Simulation summary

Within PBEsol on r2SCAN+rVV10 geometries, a free-standing (101) film of 6 cation layers cut from tetragonal (P42/nmc) ZrO2 (indexed on a 3.6 × 3.6 × 5.2 Å cell, bare, doped with 1 Al for Zr and 1 F for O per 45 Å² cell, dopants in the outermost cation layer) (remark: the same calculation in r2SCAN+rVV10 missed its lab check) is found to have a segregation energy from the film's middle (negative if favorable) of -0.963 eV per Al.